Calculated properties

a rearranged form of fluorinated monoclinic ZrO2(-111), with F, after replacing 1.5 O per nm² by 2 F each, 1.33 nm² cell by r2SCAN+rVV10 (remark: a rebuilt layer, which a real surface needn't reach; from a provisional projection) => mean ICOHP of the intact back bonds to F before the modification (lifted surface Zr bonded to 2 F of the added atoms) -3.48 eV, mean ICOHP of the intact back bonds to F after the modification (lifted surface Zr bonded to 2 F of the added atoms) -4.09 eV